DFT results

* KTlS (#156): DFT (r2SCAN) mean atomic volume 32.0 A^3/atom
* LaCuGa2Al (#44), constrained to the LaPtGa2Al lattice: DFT (r2SCAN) density of electronic states g(E) within roughly 0.2 eV on either side of the Fermi level 0.271 states/eV per atom, free-carrier plasma energy averaged over all directions 4.415 eV, ρ × λ (directional average) 19.10 10⁻¹⁶ Ω m²
* Li2LuBiTe4 (P2/m): AM05 E_form -0.85 eV/atom
* GeSi2C3 (#8), (001)-plane biaxial strain: +2%, cell clamped out of plane: GFN1-xTB (tight binding) calculated Eg (direct) 1.869 eV